Mn$_2$La$_2$O$_3$Se$_2$ (I4/mmm), (101) facet, top layer MnO, then La, from the bulk band edges by r2SCAN => ionization potential 3.22 eV
La$_3$SbN$_2$ (Pmmn), (001) facet, top layer Sb, then 2 La, from the bulk band edges by HSE06 => ionization potential 2.74 eV
GaAgGeO$_4$ (I$\bar{4}$), (112) facet, top layer a half layer of O, then 2 O and AgGaGe, from the bulk band edges by HSE06 => ionization potential 8.28 eV
barium copper fluoride (BaCu$_2$F$_8$) (C2), (001) facet, top layer F, then F, from the bulk band edges by r2SCAN => ionization potential 9.24 eV
VSrHTeO$_6$ (P2$_1$/c), (100) facet, top layer SrHO, then O, from the bulk band edges by r2SCAN => ionization potential 6.49 eV
V9S8 (P1), (001) surface, ending in V2S2 over 2 S, from the bulk band edges by HSE06 => ionization potential 4.75 eV
SnGa$_4$Sb$_2$Se (I$\bar{4}$2m), (001) facet, top layer a half layer of Ga, then 2 Sb, from the bulk band edges by HSE06 => ionization potential 4.62 eV
AgZn2InTe4 (I-42m), (001) surface, ending in half a plane of Zn over 2 Te, from the bulk band edges by r²SCAN+rVV10 => ionization potential 5.07 eV
calcium vanadium oxide (CaV$_2$O$_4$) (C222$_1$), (130) facet, top layer CaO, then 2 O, from the bulk band edges by HSE06 => ionization potential 4.09 eV
sodium cobalt sulfide (Na$_6$CoS$_4$) (P6$_3$mc), (11$\bar{2}$0) facet, top layer Na (out of NaS), then S (out of NaS), Na, Na$_2$CoS$_2$, Na, NaS, NaS and Na, from the bulk band edges by r2SCAN => ionization potential 3.09 eV
barium cerium platinum oxide (Ba$_2$CePtO$_6$) (Fm$\bar{3}$m), (100) facet, top layer CePtO$_4$, then O, from the bulk band edges by HSE06 => ionization potential 5.27 eV
Be2Ge2As3P (C2), (11-1) surface, ending in As over BeGe, from the bulk band edges by HSE06 => ionization potential 5.36 eV
HgAgPS$_4$ (Pc), (001) facet, top layer a half layer of Hg, then S, from the bulk band edges by r2SCAN => ionization potential 6.05 eV
GaAl2N3 (Cm), (101) surface, ending in Ga2AlN3 over Al3N3, from the bulk band edges by HSE06 => ionization potential 6.57 eV
alpha-copper(II) orthovanadate, (001) facet, top layer O, then O and Cu, from the bulk band edges by HSE06 => ionization potential 7.75 eV
Ba2CaTeO6 (Fm-3m), (100) surface, ending in CaTeO4 over O, from the bulk band edges by r2SCAN => ionization potential 5.62 eV
barium iron oxide (Ba$_3$Fe$_2$O$_6$) (I4/mmm), (103) facet, top layer Ba, then O, from the bulk band edges by r²SCAN+U => ionization potential 3.35 eV
nickel oxide (Ni$_3$O$_4$) (Cmmm), (201) facet, top layer O, then Ni$_3$O$_2$, from the bulk band edges by r²SCAN+U => ionization potential 6.22 eV
rock-salt germanium telluride, (110) facet, top layer a half layer of GeTe, then GeTe, from the bulk band edges by r²SCAN+rVV10 => ionization potential 4.32 eV
lead titanium oxide (PbTi$_2$O$_6$) (C2/m), (001) facet, top layer O, then Ti, from the bulk band edges by r2SCAN => ionization potential 7.49 eV
thortveitite-type manganese pyrophosphate, (110) facet, top layer 2 O, then Mn, from the bulk band edges by r²SCAN+U => ionization potential 6.35 eV
InAgTeSe (I2$_1$2$_1$2$_1$), (101) facet, top layer Ag, then Se, from the bulk band edges by HSE06 => ionization potential 5.68 eV
hilgenstockite (tetracalcium phosphate), (001) facet, top layer a half layer of Ca$_2$O$_6$, then O, from the bulk band edges by HSE06 => ionization potential 6.51 eV
luzonite-type In$_{0.25}$Ga$_{0.75}$P, (100) facet, top layer a half layer of Ga, then 2 P, from the bulk band edges by r2SCAN => ionization potential 5.12 eV